Task: estimate the HSE06 result for the N–N complex (Nᵢ–Nᵢ) in monoclinic hafnium(IV) oxide in P2₁/c (most favourable atomic arrangement for each defect charge) (remark: not checked against measurements).
Answer: ΔEf (q = +4, EF = E_VBM) at a hydrostatic volume change ΔV/V0 = -1.5% 223 meV, ΔEf (q = +4, EF = E_VBM) at a hydrostatic volume change ΔV/V0 = +1.5% -287 meV, ΔE_form (-2% biaxial strain, (001) plane, q = +4, EF at VBM) 353 meV, ΔE_form (+2% biaxial strain, (001) plane, q = +4, EF at VBM) -550 meV, change in defect formation energy at -1% strain under uniaxial stress along [100], charge state +4, Fermi level at the VBM 53 meV and change in defect formation energy at +1% strain under uniaxial stress along [100], charge state +4, Fermi level at the VBM -68 meV

Q: What does HSE06 give for Pd on Ga's site in beta-Ga2O3 in C2/m (in its lowest form at each charge) (remark: the supercell may bias an open shell's anisotropy; not checked against measurements)?
A: The ΔEf (q = 0) at a hydrostatic volume change ΔV/V0 = -1.5% is 73 meV, the ΔEf (q = 0) at a hydrostatic volume change ΔV/V0 = +1.5% is -71 meV, the strain-induced shift in formation energy under -2% in-plane biaxial strain on (001), charge state q = 0 is 141 meV, the strain-induced shift in formation energy under +2% in-plane biaxial strain on (001), charge state q = 0 is -151 meV, the formation energy change ΔE_form of the defect in charge state 0 (uniaxial stress ∥ [100], -1% strain) is -7 meV and the formation energy change ΔE_form of the defect in charge state 0 (uniaxial stress ∥ [100], +1% strain) is 6 meV.

Q: What does PBEsol give for S on Al's site in B2 NiAl in Pm-3m (remark: not checked against measurements)?
A: The formation energy relative to the unstrained crystal at -1.5% hydrostatic volume strain is 7 meV, the formation energy relative to the unstrained crystal at +1.5% hydrostatic volume strain is -8 meV, the formation energy relative to the unstrained crystal at -2% biaxial strain in the (001) plane is 4 meV, the formation energy relative to the unstrained crystal at +2% biaxial strain in the (001) plane is -15 meV, the strain-induced shift in formation energy, uniaxial stress along [100], ε = -1% is 0 meV and the strain-induced shift in formation energy, uniaxial stress along [100], ε = +1% is -1 meV.

Q: What does HSE06 give for Al on Si's site next to interstitial H in 4H-SiC in P63mc (in its lowest form at each charge) (remark: the pair may not be bound; not checked against measurements)?
A: The ΔEf (q = -2, EF = E_VBM) at a hydrostatic volume change ΔV/V0 = -1.5% is 146 meV, the ΔEf (q = -2, EF = E_VBM) at a hydrostatic volume change ΔV/V0 = +1.5% is -145 meV, the ΔE_form (-2% biaxial strain, (001) plane, q = -2, EF at VBM) is 135 meV, the ΔE_form (+2% biaxial strain, (001) plane, q = -2, EF at VBM) is -510 meV, the change in defect formation energy at -1% strain under uniaxial stress along [100] for charge state -2, most favorable orientation, Fermi level at the VBM is -81 meV and the change in defect formation energy at +1% strain under uniaxial stress along [100] for charge state -2, most favorable orientation, Fermi level at the VBM is -143 meV.

Task: estimate the HSE06 result for a Cu-for-Y substitution in cubic yttrium sesquioxide in Ia3̄ (most favourable atomic arrangement for each defect charge) (remark: the supercell may bias an open shell's anisotropy; not checked against measurements).
Answer: ΔEf (q = -1, EF = E_VBM) at a hydrostatic volume change ΔV/V0 = -1.5% -42 meV, ΔEf (q = -1, EF = E_VBM) at a hydrostatic volume change ΔV/V0 = +1.5% 32 meV, ΔEf at -2% biaxial strain in the (001) plane, lowest-energy defect orientation, q = -1, EF = E_VBM -109 meV, ΔEf at +2% biaxial strain in the (001) plane, lowest-energy defect orientation, q = -1, EF = E_VBM -47 meV, change in defect formation energy at -1% strain under uniaxial stress along [110] for charge state -1, most favorable orientation, Fermi level at the VBM -59 meV and change in defect formation energy at +1% strain under uniaxial stress along [110] for charge state -1, most favorable orientation, Fermi level at the VBM -41 meV

Task: estimate the HSE06 result for the vacancy–vacancy complex (V_Al–V_O) in theta-aluminum(III) oxide in C2/m (most favourable atomic arrangement for each defect charge) (remark: the supercell may bias an open shell's anisotropy; not checked against measurements).
Answer: ΔEf (q = 0) at a hydrostatic volume change ΔV/V0 = -1.5% -72 meV, ΔEf (q = 0) at a hydrostatic volume change ΔV/V0 = +1.5% 54 meV, strain-induced shift in formation energy under -2% in-plane biaxial strain on (001), charge state q = 0 -336 meV, strain-induced shift in formation energy under +2% in-plane biaxial strain on (001), charge state q = 0 279 meV, formation energy change ΔE_form of the defect in charge state 0 (uniaxial stress ∥ [100], -1% strain) -40 meV and formation energy change ΔE_form of the defect in charge state 0 (uniaxial stress ∥ [100], +1% strain) 42 meV

Task: estimate the RPBE result for Ir on Co's site in Co in Fm-3m (remark: this method missed its lab check).
Answer: formation energy relative to the unstrained crystal at -1.5% hydrostatic volume strain 82 meV, formation energy relative to the unstrained crystal at +1.5% hydrostatic volume strain -76 meV, formation energy relative to the unstrained crystal at -2% biaxial strain in the (111) plane 180 meV, formation energy relative to the unstrained crystal at +2% biaxial strain in the (111) plane -137 meV, strain-induced shift in formation energy, uniaxial stress along [100], ε = -1% 15 meV and strain-induced shift in formation energy, uniaxial stress along [100], ε = +1% -13 meV

Task: estimate the RPBE result for a substitutional Mo dopant in fcc nickel (remark: this method missed its lab check).
Answer: formation energy relative to the unstrained crystal at -1.5% hydrostatic volume strain 75 meV, formation energy relative to the unstrained crystal at +1.5% hydrostatic volume strain -70 meV, formation energy relative to the unstrained crystal at -2% biaxial strain in the (111) plane 150 meV, formation energy relative to the unstrained crystal at +2% biaxial strain in the (111) plane -124 meV, strain-induced shift in formation energy, uniaxial stress along [100], ε = -1% 14 meV and strain-induced shift in formation energy, uniaxial stress along [100], ε = +1% -14 meV

Q: What does HSE06 give for B on Si's site next to B on Si's site in alpha-quartz SiO2 in P3221 (in its lowest form at each charge) (remark: the pair may not be bound; not checked against measurements)?
A: The ΔEf (q = -2, EF = E_VBM) at a hydrostatic volume change ΔV/V0 = -1.5% is -91 meV, the ΔEf (q = -2, EF = E_VBM) at a hydrostatic volume change ΔV/V0 = +1.5% is 83 meV, the ΔE_form (-2% biaxial strain, (001) plane, q = -2, EF at VBM) is -193 meV, the ΔE_form (+2% biaxial strain, (001) plane, q = -2, EF at VBM) is 144 meV, the change in defect formation energy at -1% strain under uniaxial stress along [100] for charge state -2, most favorable orientation, Fermi level at the VBM is -64 meV and the change in defect formation energy at +1% strain under uniaxial stress along [100] for charge state -2, most favorable orientation, Fermi level at the VBM is 10 meV.

Task: estimate the HSE06 result for a Cu-for-Ga substitution in zinc blende gallium monophosphide in F4̄3m (most favourable atomic arrangement for each defect charge) (remark: not checked against measurements).
Answer: ΔEf (q = -1, EF = E_VBM) at a hydrostatic volume change ΔV/V0 = -1.5% -40 meV, ΔEf (q = -1, EF = E_VBM) at a hydrostatic volume change ΔV/V0 = +1.5% 37 meV, ΔEf at -2% biaxial strain in the (001) plane, lowest-energy defect orientation, q = -1, EF = E_VBM -221 meV, ΔEf at +2% biaxial strain in the (001) plane, lowest-energy defect orientation, q = -1, EF = E_VBM -208 meV, change in defect formation energy at -1% strain under uniaxial stress along [110] for charge state -1, most favorable orientation, Fermi level at the VBM -118 meV and change in defect formation energy at +1% strain under uniaxial stress along [110] for charge state -1, most favorable orientation, Fermi level at the VBM -51 meV

Q: What does HSE06 give for the In–H complex (In_Sn–Hᵢ) in rutile tin(IV) oxide in P4₂/mnm (most favourable atomic arrangement for each defect charge) (remark: the supercell may bias an open shell's anisotropy; not checked against measurements)?
A: The ΔEf (q = +1, EF = E_VBM) at a hydrostatic volume change ΔV/V0 = -1.5% is 141 meV, the ΔEf (q = +1, EF = E_VBM) at a hydrostatic volume change ΔV/V0 = +1.5% is -140 meV, the ΔE_form (-2% biaxial strain, (001) plane, q = +1, EF at VBM) is 223 meV, the ΔE_form (+2% biaxial strain, (001) plane, q = +1, EF at VBM) is -231 meV, the change in defect formation energy at -1% strain under uniaxial stress along [100] for charge state +1, most favorable orientation, Fermi level at the VBM is -6 meV and the change in defect formation energy at +1% strain under uniaxial stress along [100] for charge state +1, most favorable orientation, Fermi level at the VBM is -52 meV.

Q: What does PBEsol give for As on Si's site in NiSi2 in Fm-3m (remark: not checked against measurements)?
A: The formation energy relative to the unstrained crystal at -1.5% hydrostatic volume strain is 78 meV, the formation energy relative to the unstrained crystal at +1.5% hydrostatic volume strain is -76 meV, the formation energy relative to the unstrained crystal at -2% biaxial strain in the (001) plane is 85 meV, the formation energy relative to the unstrained crystal at +2% biaxial strain in the (001) plane is -26 meV, the strain-induced shift in formation energy, uniaxial stress along [100], ε = -1% is 12 meV and the strain-induced shift in formation energy, uniaxial stress along [100], ε = +1% is -6 meV.

Q: What does HSE06 give for the vacancy–vacancy complex (V_O–V_Zn) in indium gallium zinc oxide (InGaZnO₄) in P2/m (cation-ordered structure, lowest-energy configuration for each charge state) (remark: not checked against measurements)?
A: The ΔEf (q = +2, EF = E_VBM) at a hydrostatic volume change ΔV/V0 = -1.5% is 42 meV, the ΔEf (q = +2, EF = E_VBM) at a hydrostatic volume change ΔV/V0 = +1.5% is -71 meV, the ΔE_form (-2% biaxial strain, (001) plane, q = +2, EF at VBM) is 62 meV, the ΔE_form (+2% biaxial strain, (001) plane, q = +2, EF at VBM) is -163 meV, the change in defect formation energy at -1% strain under uniaxial stress along [100], charge state +2, Fermi level at the VBM is 81 meV and the change in defect formation energy at +1% strain under uniaxial stress along [100], charge state +2, Fermi level at the VBM is -92 meV.

Task: estimate the HSE06 result for the W–vacancy complex (W_Hf–V_Zr) in ordered Hf₀.₅Zr₀.₅O₂ in Pc (atomically ordered alloy, global-minimum geometry for each charge state q) (remark: the supercell may bias an open shell's anisotropy; not checked against measurements).
Answer: ΔEf (q = -4, EF = E_VBM) at a hydrostatic volume change ΔV/V0 = -1.5% 148 meV, ΔEf (q = -4, EF = E_VBM) at a hydrostatic volume change ΔV/V0 = +1.5% -153 meV, ΔE_form (-2% biaxial strain, (001) plane, q = -4, EF at VBM) -20 meV, ΔE_form (+2% biaxial strain, (001) plane, q = -4, EF at VBM) -170 meV, change in defect formation energy at -1% strain under uniaxial stress along [100], charge state -4, Fermi level at the VBM -72 meV and change in defect formation energy at +1% strain under uniaxial stress along [100], charge state -4, Fermi level at the VBM 52 meV

Q: What does HSE06 give for S on Si's site next to interstitial F in diamond cubic Si in Fd-3m (in its lowest form at each charge)?
A: The ΔEf (q = +1, EF = E_VBM) at a hydrostatic volume change ΔV/V0 = -1.5% is 104 meV, the ΔEf (q = +1, EF = E_VBM) at a hydrostatic volume change ΔV/V0 = +1.5% is -104 meV and the change in defect formation energy at -1% strain under uniaxial stress along [110] for charge state +1, most favorable orientation, Fermi level at the VBM is 40 meV.

Q: What does HSE06 give for the F–vacancy complex (F_O–V_La) in hexagonal lanthanum sesquioxide in P3̄m1 (most favourable atomic arrangement for each defect charge) (remark: a charge isn't stable at this strain; not checked against measurements)?
A: The ΔEf (q = -4, EF = E_VBM) at a hydrostatic volume change ΔV/V0 = -1.5% is 139 meV.

Q: What does HSE06 give for Fe on Ga's site in wurtzite GaN in P63mc (in its lowest form at each charge) (remark: not checked against measurements)?
A: The ΔEf (q = -1, EF = E_VBM) at a hydrostatic volume change ΔV/V0 = -1.5% is 58 meV, the ΔEf (q = -1, EF = E_VBM) at a hydrostatic volume change ΔV/V0 = +1.5% is -59 meV, the ΔE_form (-2% biaxial strain, (001) plane, q = -1, EF at VBM) is 47 meV, the ΔE_form (+2% biaxial strain, (001) plane, q = -1, EF at VBM) is -221 meV, the change in defect formation energy at -1% strain under uniaxial stress along [100] for charge state -1, most favorable orientation, Fermi level at the VBM is -36 meV and the change in defect formation energy at +1% strain under uniaxial stress along [100] for charge state -1, most favorable orientation, Fermi level at the VBM is -54 meV.

Task: estimate the PBEsol result for Co on Al's site in B2 RuAl in Pm-3m (remark: not checked against measurements).
Answer: formation energy relative to the unstrained crystal at -1.5% hydrostatic volume strain -47 meV, formation energy relative to the unstrained crystal at +1.5% hydrostatic volume strain 46 meV, formation energy relative to the unstrained crystal at -2% biaxial strain in the (001) plane -77 meV, formation energy relative to the unstrained crystal at +2% biaxial strain in the (001) plane 58 meV, strain-induced shift in formation energy, uniaxial stress along [100], ε = -1% -12 meV and strain-induced shift in formation energy, uniaxial stress along [100], ε = +1% 10 meV

Q: What does HSE06 give for the O–Zn complex (O_N–Zn_Al) in 2H-aluminium nitride (most favourable atomic arrangement for each defect charge) (remark: not checked against measurements)?
A: The ΔEf (q = 0) at a hydrostatic volume change ΔV/V0 = -1.5% is 55 meV, the ΔEf (q = 0) at a hydrostatic volume change ΔV/V0 = +1.5% is -56 meV, the strain-induced shift in formation energy under -2% in-plane biaxial strain on (001), charge state q = 0 is 90 meV, the strain-induced shift in formation energy under +2% in-plane biaxial strain on (001), charge state q = 0 is -124 meV, the change in defect formation energy at -1% strain under uniaxial stress along [100] for charge state 0, most favorable orientation is 11 meV and the change in defect formation energy at +1% strain under uniaxial stress along [100] for charge state 0, most favorable orientation is -24 meV.

Task: estimate the HSE06 result for Ir on C's site in C in Fd-3m (in its lowest form at each charge).
Answer: ΔEf (q = 0) at a hydrostatic volume change ΔV/V0 = -1.5% 611 meV, ΔEf (q = 0) at a hydrostatic volume change ΔV/V0 = +1.5% -594 meV, formation energy relative to the unstrained crystal at -2% biaxial strain in the (001) plane, most stable orientation, defect charge 0 1400 meV, formation energy relative to the unstrained crystal at +2% biaxial strain in the (001) plane, most stable orientation, defect charge 0 -1459 meV, change in defect formation energy at -1% strain under uniaxial stress along [110] for charge state 0, most favorable orientation 315 meV and change in defect formation energy at +1% strain under uniaxial stress along [110] for charge state 0, most favorable orientation -407 meV

Task: estimate the PBEsol result for a vanadium-for-Ta substitution in B1 tantalum(IV) carbide (remark: not checked against measurements).
Answer: formation energy relative to the unstrained crystal at -1.5% hydrostatic volume strain -115 meV, formation energy relative to the unstrained crystal at +1.5% hydrostatic volume strain 107 meV, formation energy relative to the unstrained crystal at -2% biaxial strain in the (001) plane -300 meV, formation energy relative to the unstrained crystal at +2% biaxial strain in the (001) plane 202 meV, strain-induced shift in formation energy, uniaxial stress along [100], ε = -1% -60 meV and strain-induced shift in formation energy, uniaxial stress along [100], ε = +1% 47 meV

Task: estimate the HSE06 result for interstitial H next to interstitial H in CaF2 in Fm-3m (in its lowest form at each charge) (remark: the pair may not be bound; not checked against measurements).
Answer: ΔEf (q = +2, EF = E_VBM) at a hydrostatic volume change ΔV/V0 = -1.5% 142 meV, ΔEf (q = +2, EF = E_VBM) at a hydrostatic volume change ΔV/V0 = +1.5% -148 meV, ΔEf at -2% biaxial strain in the (001) plane, lowest-energy defect orientation, q = +2, EF = E_VBM 324 meV, ΔEf at +2% biaxial strain in the (001) plane, lowest-energy defect orientation, q = +2, EF = E_VBM -175 meV, change in defect formation energy at -1% strain under uniaxial stress along [110] for charge state +2, most favorable orientation, Fermi level at the VBM -10 meV and change in defect formation energy at +1% strain under uniaxial stress along [110] for charge state +2, most favorable orientation, Fermi level at the VBM -96 meV

Task: estimate the HSE06 result for antisite Ga on the As sublattice in CuAu-type In₀.₅Ga₀.₅As (atomically ordered alloy, global-minimum geometry for each charge state q) (remark: not checked against measurements).
Answer: ΔEf (q = 0) at a hydrostatic volume change ΔV/V0 = -1.5% 8 meV, ΔEf (q = 0) at a hydrostatic volume change ΔV/V0 = +1.5% -13 meV, strain-induced shift in formation energy under -2% in-plane biaxial strain on (001), charge state q = 0 -194 meV, strain-induced shift in formation energy under +2% in-plane biaxial strain on (001), charge state q = 0 134 meV, E_form(ε = -1%) − E_form(ε = 0), uniaxial σ ∥ [100] in tetragonal indexing, q = 0, lowest-energy orientation -133 meV and E_form(ε = +1%) − E_form(ε = 0), uniaxial σ ∥ [100] in tetragonal indexing, q = 0, lowest-energy orientation -44 meV

Q: What does PBEsol give for Ni on Co's site in fluorite-type CoSi2 in Fm-3m (remark: not checked against measurements)?
A: The formation energy relative to the unstrained crystal at -1.5% hydrostatic volume strain is 14 meV, the formation energy relative to the unstrained crystal at +1.5% hydrostatic volume strain is -14 meV, the formation energy relative to the unstrained crystal at -2% biaxial strain in the (001) plane is 23 meV, the formation energy relative to the unstrained crystal at +2% biaxial strain in the (001) plane is -11 meV, the strain-induced shift in formation energy, uniaxial stress along [100], ε = -1% is 3 meV and the strain-induced shift in formation energy, uniaxial stress along [100], ε = +1% is -1 meV.